First-principles data

orthorhombic Ca$_{2}$SiS$_{4}$ (calcium thiosilicate) [Ama2, orthorhombic]
functional: DFT (r2SCAN)
Si 3p orbital occupancy per atom: 2.2
S 3p orbital occupancy per atom: 5.0
normalized first moment of the occupied S 3p projected density of states about the VBM: -1.91 eV

rhombohedral Rb$_{2}$Mg$_{3}$ScF$_{12}$ [R$\bar{3}$m, rhombohedral]
functional: DFT (r2SCAN)
average atomic basin volume of rubidium from Bader analysis: 30.7 Å^3
average atomic basin volume of magnesium from Bader analysis: 4.3 Å^3
average atomic basin volume of scandium from Bader analysis: 8.0 Å^3
average atomic basin volume of fluorine from Bader analysis: 16.2 Å^3

tetragonal Mg$_{2}$Ir$_{5}$InSi$_{2}$ [P4/mbm, tetragonal]
functional: DFT (r2SCAN)
Si 3p orbital occupancy per atom: 2.8
centroid of the occupied Si 3p PDOS (E$_{F}$ = 0): -5.16 eV

Rb2CdSnSe4 [I-42m]
functional: r2SCAN+rVV10
average atomic basin volume of rubidium from Bader analysis: 25.8 Å^3
average atomic basin volume of cadmium from Bader analysis: 21.5 Å^3
average atomic basin volume of tin from Bader analysis: 20.5 Å^3
average atomic basin volume of selenium from Bader analysis: 36.4 Å^3

Ag4In2Ga5 [Immm]
functional: DFT (r2SCAN)
remark: elastically unstable
C$_{44}$: 16.0 GPa
C$_{55}$: 1.9 GPa
C$_{66}$: -8.8 GPa

rhombohedral Tl₃Y₃UTe₈ (thallium yttrium uranium telluride) [R-3m, no. 166]
functional: r2SCAN+rVV10
mean Bader effective charge Q$_{B}$ of Tl: 0.51 e
mean Bader effective charge Q$_{B}$ of Y: 1.85 e
mean Bader effective charge Q$_{B}$ of U: 1.79 e
mean Bader effective charge Q$_{B}$ of Te: -1.11 e

orthorhombic Cs$_{2}$BaInBi$_{2}$ [Pmc2$_{1}$, orthorhombic]
functional: r2SCAN+rVV10
first-neighbor distance r(In–Bi): 3.13 Å
first-neighbor distance r(Ba–Bi): 3.54 Å
first-neighbor distance r(Cs–Bi): 3.71 Å
first-neighbor distance r(Cs–In): 3.93 Å

tetragonal NaCmNb$_{4}$O$_{12}$ [I4/mmm, tetragonal]
functional: DFT (r2SCAN)
effective mass of electrons in the (001) plane: 0.32 m0

monoclinic CaY$_{4}$S$_{4}$ [C2/m, monoclinic]
functional: DFT (r2SCAN)
main component V$_{zz}$ of the EFG tensor at Ca: -0.52 ×10²¹ V/m²
η of the EFG at Ca: 0.16
Ca quadrupolar coupling constant C$_{Q}$ (absolute value): 0.514 MHz
max. NQR freq. (Ca): 0.110 MHz

orthorhombic Rh$_{5}$Pt$_{6}$In [Cmmm, orthorhombic]
functional: DFT (r2SCAN)
total DOS at the Fermi energy calculated with SOC: 1.29 per eV per atom

monoclinic K$_{2}$La$_{2}$O(BO$_{3}$)$_{2}$ [P2$_{1}$/c, monoclinic]
functional: DFT (r2SCAN)
E$_{form}$: -3.00 eV atom⁻¹

monoclinic ScZrTi$_{2}$N$_{4}$ [P2/m, monoclinic]
functional: DFT (r2SCAN)
L*: 79
CIELAB a*: 8
colour coordinate b*: 55
metric chroma C*$_{ab}$: 55

Au4InBi2Sb [I4/mmm]
functional: r2SCAN+rVV10
ε$_{1}$ at 633 nm: -31
imaginary dielectric function ε$_{2}$(633 nm): 20

trigonal Zr$_{3}$Te$_{4}$S$_{2}$ [P3m1, trigonal]
functional: r2SCAN+rVV10
hyperbolic window width: 0.00 eV
avg. Im ε$_{inter}$ for λ from 800 to 2500 nm: 11

rhombohedral Ba$_{6}$Ga$_{5}$N [R$\bar{3}$c, rhombohedral]
functional: DFT (r2SCAN)
ω$_{p}$: 0.98 eV
Fermi velocity v$_{F}$ (rms): 1.55 ×10⁵ m/s
ρλ: 88.2 ×10⁻¹⁶ Ω m²
lowest plasma frequency ω$_{p}$: 0.83 eV
highest plasma frequency ω$_{p}$ in any direction: 1.22 eV
product of bulk resistivity and mean free path (ρ$_{0λ}$) along the optimal axis: 60.3 ×10⁻¹⁶ Ω m²

tetragonal GdFe$_{2}$Ge$_{2}$ [I4/mmm, tetragonal]
functional: DFT (r2SCAN)
mean Bader effective charge Q$_{B}$ of Gd: 1.54 e
mean Bader effective charge Q$_{B}$ of Fe: 0.17 e
mean Bader effective charge Q$_{B}$ of Ge: -0.94 e

orthorhombic KBi$_{3}$O$_{4}$Cl$_{2}$ [Amm2, orthorhombic]
functional: r2SCAN + SOC
energy separation of the spin-split valence bands: 23 meV
CB spin splitting: 280 meV
SOC-induced spin-splitting parameter α (conduction band): 1.5 eV Å

KMo3O6(PO4)2 [P21/m]
functional: r2SCAN+U
B/G: 1.79
longitudinal sound velocity: 4.57 km/s
shear-wave speed c$_{s}$: 2.58 km/s
v$_{m}$: 2.87 km/s
T$_{Debye}$: 356 K
minimal lattice thermal conductivity (k$_{min}$): 0.94 W/m·K

monoclinic BaLuCo$_{4}$O$_{7}$ [Cc, monoclinic]
functional: r2SCAN+U
energy offset ΔE to the next same-spin valence band: 0.00 eV

trigonal Tl$_{3}$NiMn$_{2}$Cl$_{9}$ [P$\bar{3}$m1, trigonal]
functional: r2SCAN+U
average atomic basin volume of thallium from Bader analysis: 30.5 Å^3
average atomic basin volume of nickel from Bader analysis: 10.2 Å^3
average atomic basin volume of manganese from Bader analysis: 10.9 Å^3
average atomic basin volume of chlorine from Bader analysis: 27.0 Å^3

orthorhombic CaYCr$_{2}$O$_{8}$ [F222, orthorhombic]
functional: r2SCAN+U
linear pressure coefficient of E$_{g}$: 2.2 meV/GPa
computed band gap volume deformation potential: -0.25 eV
computed volume deformation potential of the minimum direct band gap: 0.51 eV
volume scaling exponent of the magnetic moment: 0.20
bulk modulus −V(∂P/∂V): 110 GPa

monoclinic Au$_{8}$Ge$_{2}$Bi [C2/m, monoclinic]
functional: DFT (r2SCAN)
atomic volume: 20.1 Å3/atom

tetragonal Rb$_{4}$U$_{3}$Se$_{10}$ [I4/mmm, tetragonal]
functional: hybrid DFT (HSE06)
computed electronic band gap: 0.00 eV

monoclinic LaO(OH) (lanthanum oxyhydroxide) [P2$_{1}$/m, monoclinic]
functional: DFT (r2SCAN)
m$_{e}$* along b: 0.48 m0
electron effective mass m$_{e}$* at 16° from a: 0.61 m0
m$_{e}$* (16° from c*): 0.75 m0